Formula & Symmetry & System & Functional & Result \\
\hline
CrAl$_{2}$InS$_{6}$ & C2/c & - & r2SCAN & asymptotic Curie temperature 54 K \\
AcCmN$_{2}$ & R-3m & - & r2SCAN & L* value 57; redness (a*) -1; yellowness (b*) 2; chroma in the CIE L*a*b* colour space 2 \\
CaYO$_{4}$ & Cm & - & r2SCAN shifted to the HSE06 gap & refractive index for 589 nm light polarised parallel to the b-axis 1.87; refractive index n for 589 nm light polarised at 19° to the c axis 1.87; refractive index n at 13° from [100] (λ = 589 nm) 2.12 \\
USiSe & I4/mmm & - & HSE06 & theoretical band gap 0.00 eV \\
Tl5AtF8 & I-4 & - & r2SCAN shifted to the HSE06 gap + spin-orbit coupling & optical absorption edge at 1 μm⁻¹ (direct transitions only) 3.28 eV; theoretical absorption threshold measured from the band-gap energy 0.12 eV; optical absorption edge at 10 μm⁻¹ (direct transitions only) 4.62 eV; direct optical absorption coefficient α at λ = 589 nm 0.00 per μm; theoretical maximum power conversion efficiency of a 0.5 μm thick solar cell from direct absorption 2.2 % \\
Mo$_{3}$GaTe$_{3}$ & P6$_{3}$/m & - & r2SCAN+rVV10 & atomic volume 24.1 Å3/atom \\
CeLiPO & P4/nmm & - & r2SCAN shifted to the HSE06 gap & theoretical absorption threshold measured from the band-gap energy 0.01 eV; optical absorption edge at 10 μm⁻¹ (direct transitions only) 1.08 eV; direct optical absorption coefficient α at λ = 589 nm 71 per μm; theoretical maximum power conversion efficiency of a 0.5 μm thick solar cell from direct absorption 15.7 % \\
BiSc$_{2}$S & R-3m & - & r2SCAN & small-sphere absorption in water over the 400–700 nm range 17 μm²/μm³; small-sphere absorption in water over the 700–1350 nm range 7.5 μm²/μm³ \\
In$_{12}$ScCa$_{3}$ & P4/mmm & - & r2SCAN & ΔH$_{f}$ -0.41 eV per atom \\
PbMnPa2O8 & Cmmm & - & r2SCAN & Néel temperature 153 K; mean-field estimate of the ordering temperature 385 K; asymptotic Curie temperature 233 K; magnon bandwidth W 120 meV; maximum spin-wave velocity 27 km/s \\
Cu$_{2}$Mg$_{2}$Ca$_{3}$P$_{4}$ & P-3m1 & - & r2SCAN & n-type DOS effective mass 2.4 m_e; effective DOS N$_{c}$ (T = 300 K) 9.3e+19 per cm³; spacing of the two lowest CBs 0.03 eV; m$_{h}$* 0.32 m_e; m$_{dh}$* 0.92 m_e; hole effective density of states (Nv) at room temperature 2.2e+19 per cm³ \\
InAuS$_{2}$ & I-42m & - & r2SCAN+rVV10 shifted to the HSE06 gap & ordinary-ray index of refraction at a wavelength of 589 nm 2.64; refractive index at 589 nm for light polarized along c 2.63 \\
Ga$_{2}$Ni$_{3}$Y & P6/mmm & - & r2SCAN & ΔH$_{f}$ -0.56 eV per atom \\
InNb2S4 & Imm2 & - & r2SCAN & L* value 66; redness (a*) 1; yellowness (b*) -6; chroma in the CIE L*a*b* colour space 6 \\
Sn$_{3}$MnBa$_{4}$O$_{12}$ & Im-3m & 119Sn nuclear gamma resonance (NGR) spectrum & r2SCAN & δ(Sn) relative to CaSnO$_{3}$ or SnO$_{2}$ 0.06 mm/s; Sn quadrupole splitting -0.40 mm/s; main component V$_{zz}$ of the EFG tensor at Sn 4.84 ×10²¹ V/m²; asymmetry parameter of the electric field gradient at Sn 0.00 \\
Rb$_{3}$Fr$_{4}$F$_{8}$ & C2/m & - & r2SCAN & ω$_{p}$ 0.52 eV; r.m.s. Fermi speed 0.68 ×10⁵ m/s; ρ$_{0λ}$ product 157 ×10⁻¹⁶ Ω m²; minimum unscreened plasma frequency 0.23 eV; maximum plasma energy ħω_p 0.74 eV; ρ × λ (best axis) 81.1 ×10⁻¹⁶ Ω m² \\
InNiLiF$_{6}$ & P4$_{2}$nm & - & r2SCAN+U & asymptotic Curie temperature -1.8 K \\
CuIr$_{5}$Y$_{6}$ & Immm & 193Ir nuclear gamma resonance (NGR) spectrum & r2SCAN & average Mössbauer isomer shift (IS) referenced to iridium metal 1.56 mm/s \\
Ag1 F6 Mn1 & #2 & - & r2SCAN+U & stiffness coefficient c$_{24}$ -12.8 GPa; stiffness coefficient c$_{25}$ 7.4 GPa; stiffness coefficient c$_{26}$ -3.1 GPa; stiffness coefficient c$_{34}$ 9.9 GPa; stiffness coefficient c$_{35}$ -4.8 GPa; stiffness coefficient c$_{36}$ 0.3 GPa \\
Fe$_{2}$MgI$_{8}$ & C2/m & - & r2SCAN+U+rVV10 & magnitude of the spin contribution to the iron magnetic moment in the presence of SOC 3.78 Bohr magnetons \\
ZnCa$_{2}$SrN & P4/mmm & - & r2SCAN+rVV10 & main component V$_{zz}$ of the EFG tensor at N -0.44 ×10²¹ V/m²; asymmetry parameter of the electric field gradient at N 0.00; magnitude of C$_{Q}$(N) 0.219 MHz; frequency of the uppermost N NQR line 0.164 MHz \\
Hf$_{2}$Sb & I4/mmm & - & r2SCAN & mean imaginary part of the interband dielectric function from 800 to 2500 nm 22 \\
CuPd$_{2}$Ti & I4/mmm & - & r2SCAN & magnitude of C$_{Q}$(Pd) 54.1 MHz; frequency of the uppermost Pd NQR line 16.2 MHz; main component V$_{zz}$ of the EFG tensor at Cu -4.53 ×10²¹ V/m²; asymmetry parameter of the electric field gradient at Cu 0.00; magnitude of C$_{Q}$(Cu) 24.1 MHz; frequency of the uppermost Cu NQR line 12.0 MHz \\
C$_{12}$H$_{15}$NO$_{6}$ & P2$_{1}$ & - & r2SCAN+rVV10 & m$_{e}$* 38.00 m_e \\